With HSE06 on r²SCAN geometries, we obtain for an O atom (bonded to 1 In, 1 Ga and 1 Zn; to 2 In, 1 Ga and 1 Zn without the defect; 2.95 Å from the defect) at an O vacancy (charge 0; the missing O was bonded to 1 In and 2 Ga; nearest metals Ga at 1.6 Å, In at 1.7 Å, Ga at 2.5 Å, Zn at 3.0 Å and Ga at 3.5 Å) in low-density amorphous InGaZnO4 (5.53 g/cm³) (remark: such values missed their lab check; a learned potential made the glass) a C_Q(¹⁷O) of 3.88 MHz.